* amorphous La2Si2O7, interstitial Cu, mean over sites: hybrid DFT (HSE06) (remark: this method failed its lab check; a learned potential made the glass) (1+/1-) transition level above the valence band 4.47 eV, (1+/1-) transition level below the conduction band 1.36 eV
* PbSe(110) [Fm-3m] grown on SrTa2O6(001) [Pnma]: r2SCAN+rVV10 with HSE06 band edges (remark: this method missed its lab check) ΔEc (film relative to the substrate) -1.18 eV
* CoAl(110)/V-terminated VB2(0001) stack: r2SCAN+rVV10 angle of contact 23 °
* Ag2F8NaV (#6): r2SCAN+rVV10 energy above hull (E_hull) 49 meV per atom, E_coh 4.00 eV per atom, density 4.84 g cm⁻³